Simulation summary

SevenNet-l3i5 (machine-learned potential) gives CaPbNb2O6 (space group P4/mmm) a second-order elastic constant C44 of 32.41 GPa, a Voigt-Reuss-Hill Poisson ratio ν_VRH of 0.336, a longitudinal wave velocity of the polycrystalline aggregate of 6.107 km s⁻¹, a transverse wave speed cT in a polycrystalline solid of 3.034 km s⁻¹ and a θD^el of 425.3 K.

PET-MAD-S 1.6 (machine-learned potential) gives WSiC2 (space group P-4m2) a second-order elastic constant C44 of 59.39 GPa, a Voigt-Reuss-Hill Poisson ratio ν_VRH of 0.350, a longitudinal wave velocity of the polycrystalline aggregate of 6.182 km s⁻¹, a transverse wave speed cT in a polycrystalline solid of 2.972 km s⁻¹ and a θD^el of 439.5 K.

LDA gives niobium monocarbide (space group F-43m) a second-order elastic constant C44 of 69.50 GPa.

PET-MAD-S 1.6 (machine-learned potential) gives ordered ZnS0.625Se0.375 (space group P3m1) a second-order elastic constant C44 of 27.50 GPa, a Voigt-Reuss-Hill Poisson ratio ν_VRH of 0.299, a longitudinal wave velocity of the polycrystalline aggregate of 4.934 km s⁻¹, a transverse wave speed cT in a polycrystalline solid of 2.641 km s⁻¹ and a θD^el of 319.5 K.

PET-OMat-S (machine-learned potential) predicts that RuZrTiN3 (space group P3m1) has a second-order elastic constant C44 of 126.5 GPa, a Voigt-Reuss-Hill Poisson ratio ν_VRH of 0.311, a longitudinal wave velocity of the polycrystalline aggregate of 7.288 km s⁻¹, a transverse wave speed cT in a polycrystalline solid of 3.817 km s⁻¹ and a θD^el of 580.4 K.

optB88-vdW predicts that fluorite-type cobalt disilicide (space group Fm-3m) has a second-order elastic constant C44 of 79.72 GPa. Experiment gives it a C44 of 84 GPa (single crystal, 298 K, ultrasonic).

SevenNet-0 (machine-learned potential) predicts that Pb2SnTi3O9 (space group P-3m1) has a second-order elastic constant C44 of 81.43 GPa, a Voigt-Reuss-Hill Poisson ratio ν_VRH of 0.292, a longitudinal wave velocity of the polycrystalline aggregate of 6.210 km s⁻¹, a transverse wave speed cT in a polycrystalline solid of 3.364 km s⁻¹ and a θD^el of 481.9 K.

SevenNet-l3i5+D3(BJ) (machine-learned potential) predicts that Au3AsSe3 (space group R3c) has a second-order elastic constant C44 of 17.44 GPa, a Voigt-Reuss-Hill Poisson ratio ν_VRH of 0.353, a longitudinal wave velocity of the polycrystalline aggregate of 2.414 km s⁻¹, a transverse wave speed cT in a polycrystalline solid of 1.149 km s⁻¹ and a θD^el of 136.0 K.

MACE-MPA-0 (machine-learned potential) predicts that Mg2GeSiO6 (space group R3) has a second-order elastic constant C44 of 85.21 GPa, a Voigt-Reuss-Hill Poisson ratio ν_VRH of 0.250, a longitudinal wave velocity of the polycrystalline aggregate of 8.613 km s⁻¹, a transverse wave speed cT in a polycrystalline solid of 4.976 km s⁻¹ and a θD^el of 775.1 K.

SevenNet-0 (machine-learned potential) gives TiMoN2 (space group R-3m) a second-order elastic constant C44 of 139.7 GPa, a Voigt-Reuss-Hill Poisson ratio ν_VRH of 0.400, a longitudinal wave velocity of the polycrystalline aggregate of 8.647 km s⁻¹, a transverse wave speed cT in a polycrystalline solid of 3.525 km s⁻¹ and a θD^el of 559.0 K.

PET-OMAD-S (machine-learned potential) gives AuGaSTe (space group R3m) a second-order elastic constant C44 of 7.90 GPa.

PET-MAD-S 1.6 (machine-learned potential) gives ordered Ga0.5Al0.5Sb (space group P3m1) a second-order elastic constant C44 of 24.38 GPa, a Voigt-Reuss-Hill Poisson ratio ν_VRH of 0.256, an empirical Vickers hardness estimate of 4.442 GPa, a longitudinal wave velocity of the polycrystalline aggregate of 4.308 km s⁻¹, a transverse wave speed cT in a polycrystalline solid of 2.467 km s⁻¹ and a θD^el of 264.9 K. Experiment gives Ga0.5Al0.5Sb (alloy, F-43m) a Knoop hardness of 335 kgf/mm² (polycrystal).

MACE-MPA-0 (machine-learned potential) gives Ge3C (space group P3m1) a second-order elastic constant C44 of 35.88 GPa.

MACE-MPA-0 (machine-learned potential) predicts that La3TiAl2O9 (space group P4/mmm) has a second-order elastic constant C44 of 117.1 GPa, a Voigt-Reuss-Hill Poisson ratio ν_VRH of 0.267, a longitudinal wave velocity of the polycrystalline aggregate of 7.367 km s⁻¹, a transverse wave speed cT in a polycrystalline solid of 4.154 km s⁻¹ and a θD^el of 609.2 K.

PET-OMAD-S (machine-learned potential) predicts that Ba5Ge3H (space group I4/mcm) has a second-order elastic constant C44 of 10.72 GPa, a Voigt-Reuss-Hill Poisson ratio ν_VRH of 0.312, a longitudinal wave velocity of the polycrystalline aggregate of 2.719 km s⁻¹, a transverse wave speed cT in a polycrystalline solid of 1.421 km s⁻¹ and a θD^el of 148.9 K.

MACE-MPA-0 (machine-learned potential) gives Al4HfTaC5 (space group R3m) a second-order elastic constant C44 of 105.5 GPa.

optB88-vdW predicts that ordered AlP0.25As0.75 (space group P-43m) has a second-order elastic constant C44 of 56.22 GPa, a Voigt-Reuss-Hill Poisson ratio ν_VRH of 0.243, an empirical Vickers hardness estimate of 6.627 GPa, a longitudinal wave velocity of the polycrystalline aggregate of 6.253 km s⁻¹, a transverse wave speed cT in a polycrystalline solid of 3.642 km s⁻¹ and a θD^el of 424.1 K.

r²SCAN predicts that osmium trioxide (space group Pm-3m) has a second-order elastic constant C44 of 69.88 GPa, a Voigt-Reuss-Hill Poisson ratio ν_VRH of 0.286, a longitudinal wave velocity of the polycrystalline aggregate of 7.421 km s⁻¹, a transverse wave speed cT in a polycrystalline solid of 4.063 km s⁻¹ and a θD^el of 571.4 K.

LDA predicts that rock-salt yttrium monoselenide (space group Fm-3m) has a second-order elastic constant C44 of 16.33 GPa, a Voigt-Reuss-Hill Poisson ratio ν_VRH of 0.320, a longitudinal wave velocity of the polycrystalline aggregate of 4.873 km s⁻¹, a transverse wave speed cT in a polycrystalline solid of 2.506 km s⁻¹ and a θD^el of 296.7 K.

SevenNet-0 (machine-learned potential) gives wurtzite BeSe (space group P63mc) a second-order elastic constant C44 of 33.56 GPa.

MACE-MPA-0 (machine-learned potential) gives MnSnNP (space group P3m1) a second-order elastic constant C44 of 14.85 GPa, a Voigt-Reuss-Hill Poisson ratio ν_VRH of 0.358, a longitudinal wave velocity of the polycrystalline aggregate of 3.841 km s⁻¹, a transverse wave speed cT in a polycrystalline solid of 1.808 km s⁻¹ and a θD^el of 236.7 K.

MEAM (force field) predicts that Ti5Co11 (space group P4mm) has a second-order elastic constant C44 of 102.6 GPa, a Voigt-Reuss-Hill Poisson ratio ν_VRH of 0.334, a longitudinal wave velocity of the polycrystalline aggregate of 5.959 km s⁻¹, a transverse wave speed cT in a polycrystalline solid of 2.975 km s⁻¹ and a θD^el of 434.6 K.

MACE-MPA-0 (machine-learned potential) predicts that GaIn2N2As (space group P3m1) has a second-order elastic constant C44 of 28.79 GPa, a Voigt-Reuss-Hill Poisson ratio ν_VRH of 0.329, an empirical Vickers hardness estimate of 5.099 GPa, a longitudinal wave velocity of the polycrystalline aggregate of 4.662 km s⁻¹, a transverse wave speed cT in a polycrystalline solid of 2.356 km s⁻¹ and a θD^el of 298.4 K.

MACE-MPA-0 (machine-learned potential) predicts that IrCuAl (space group P3m1) has a second-order elastic constant C44 of 62.09 GPa.